At the PBE level, orthorhombic Cd₃ZnHgSeTe₄ in #21 (remark: doubtful: it relaxed to a cell whose proportions differ from the given one's by over 8%) shows a mh* (harmonic average over directions) of 0.072 m₀ and a formation energy referenced to the I4̄m2 phases of Cd₃Hg₂SeTe₄ and Cd₃Zn₂SeTe₄ of 0.319 meV atom⁻¹.

According to PBEsol, orthorhombic Sn₂SiGeO₈ in #44 has a mh* (harmonic average over directions) of 1.361 m₀, a modulus of rigidity (Hill average) of 98.16 GPa, a Hill-averaged Young's modulus of 254.7 GPa, a highest Gamma-point phonon wavenumber of the calculated cell of 825.6 1/cm, a νH of 0.297 and a speed of sound (longitudinal, polycrystalline) of 7.416 km s⁻¹.

At the vdW-DF level, a sheet of MnZnCl4 in C2/m (1 layer) (remark: doubtful) shows a mh* (harmonic average over directions) of 1.479 m₀.

According to LDA, monoclinic HfSSe in #12 (remark: doubtful: the gap is so narrow that the bands may be inverted) has a mh* (harmonic average over directions) of 0.248 m₀.

According to PBEsol+D3(BJ), rhombohedral B₁₂AsP in #160 (remark: doubtful) has a mh* (harmonic average over directions) of 0.732 m₀.

According to PBE+D3(BJ), trigonal Sn₂GeS₃Se₃ in #157 (remark: doubtful) has a mh* (harmonic average over directions) of 0.561 m₀.

At the r2SCAN level, trigonal ScInN₂ in #156 (remark: doubtful) shows a mh* (harmonic average over directions) of 0.577 m₀.

According to PBE, orthorhombic Ga₃Al₂P₃As₂ in #44 has a mh* (harmonic average over directions) of 0.224 m₀.

At the r²SCAN+rVV10 level, trigonal LiSbTe₂ in #164 shows a mh* (harmonic average over directions) of 0.285 m₀.

At the PBE level, tetragonal Rb₂CdI₄ in #139 shows a mh* (harmonic average over directions) of 1.617 m₀.

According to PBE, rhombohedral HfSiC₂ in #160 (remark: doubtful) has a mh* (harmonic average over directions) of 1.145 m₀.

According to PBE, tetragonal Mg₃SiO₅ in #129 has a mh* (harmonic average over directions) of 1.579 m₀.

According to PBE, a 2D form of monoclinic WMo₃S₈ in #8 (layer count 1) has a mh* (harmonic average over directions) of 2.633 m₀.

At the optB88-vdW level, monoclinic Zn₃CdS₃Se in #8 shows a mh* (harmonic average over directions) of 0.330 m₀ and a formation energy referenced to the Cm phases of Zn₄S₃Se and Cd₄S₃Se of 17.97 meV atom⁻¹.

At the GLLB-SC level, a sheet of Sn2Ge2SSe3 in Pm (1 layer) shows a mh* (harmonic average over directions) of 0.238 m₀.

At the vdW-DF2 level, a 2D form of β-GaS (layer count 1) shows a mh* (harmonic average over directions) of 2.423 m₀.